First-principles data

Ru2Nb in I4/mmm by PET-OMat-S (machine-learned potential) → E_form -0.02 eV/atom